When the Ge recoil in ordered Si0.5Ge0.5 (F-43m, no. 216) (E_PKA = 20.6 eV, one run, T = 0 K, 144 atoms, CN = 4 (Si), initial velocity along [1 0.08 0.09], 55° off the PKA→bonded neighbor vector, impact parameter b = 1.4 Å to Si 4.4 Å ahead) is calculated with DFT-r2SCAN (remark: not checked against measurements), the excess potential energy ΔE_pot over the pristine lattice at the trajectory's highest-energy snapshot is 17.07 eV.
When the N recoil in trisilicon tetranitride (β phase of Si3N4, site on a 3-fold axis coordinated by 3 Si, 182 atoms, T = 0 K, one 32.6 eV recoil event directed about 3° from [11-20] and at 22° to a bond vector from the site, aimed 0.2 Å wide of the N atom 4.8 Å ahead) is calculated with r2SCAN molecular dynamics, the PE at 25.7 fs, referenced to the perfect lattice is 16.99 eV, the PE at 39.37 fs, referenced to the perfect lattice is 25.14 eV, the PE at 58.36 fs, referenced to the perfect lattice is 25.57 eV, the PE at 87.66 fs, referenced to the perfect lattice is 19.46 eV, the PE at 129.71 fs, referenced to the perfect lattice is 18.88 eV and the PE at 195.67 fs, referenced to the perfect lattice is 18.17 eV.
We ran DFT-r2SCAN on the Al recoil in aluminum(III) oxide (structure: corundum, PKA coordination: 6 O, cell: 190 atoms, temperature: 0 K, recoil angle to [10-10]: ~3°, angle from head-on to a bonded neighbor: 37°, impact parameter: 0.6 Å (Al atom 2.7 Å ahead), recoil energy: 88.7 eV, one trajectory) (remark: not checked against measurements) and found that its excess potential energy ΔE_pot over the pristine lattice at the trajectory's highest-energy snapshot is 58.09 eV.
When the Si recoil in elemental silicon (Fd-3m, no. 227) (E_PKA = 24.8 eV, one run, T = 0 K, 144 atoms, CN = 4 (Si), initial velocity along [0.33 0.32 1], 30° off the PKA→bonded neighbor vector, impact parameter b = 1.2 Å to Si 2.0 Å ahead) is calculated with HSE06 on r2SCAN geometries (remark: not checked against measurements), the excess potential energy ΔE_pot over the pristine lattice at the trajectory's highest-energy snapshot is 22.43 eV.
We ran HSE06 on r2SCAN geometries on the Ge recoil in germanium (Fd-3m, no. 227) (E_PKA = 17.2 eV, one run, T = 0 K, 144 atoms, CN = 4 (Ge), initial velocity along [-1 -0.52 -0.09], 43° off the PKA→bonded neighbor vector, impact parameter b = 1.2 Å to Ge 3.8 Å ahead) (remark: not checked against measurements) and found that its excess potential energy ΔE_pot over the pristine lattice at the trajectory's highest-energy snapshot is 15.32 eV.
When the N recoil in aluminium nitride (P63mc, no. 186) (hexagonal wurtzite lattice, struck atom bound to 4 aluminum atoms, cell of 192 atoms at 0 K, a single 51.4 eV recoil in the [0.11 0.08 -0.19 -1] direction, 10° from heading straight for a bonded atom, initial line of flight missing the aluminum atom 1.9 Å ahead by 0.3 Å) is calculated with DFT-r2SCAN (remark: not checked against measurements), the excess potential energy ΔE_pot over the pristine lattice at the trajectory's highest-energy snapshot is 37.26 eV.
We ran r2SCAN molecular dynamics on the C recoil in carborundum (F-43m, no. 216) (184-atom simulation box at 0 K, one trajectory at recoil energy 24.8 eV, 4 bonded Si neighbours, knock-on direction tilted approx. 3° from [110] and 33° from the direction towards one of them, C atom 3.1 Å forward along the recoil axis and 0.2 Å off it) and found that its PE at 269.81 fs, referenced to the perfect lattice is 14.84 eV.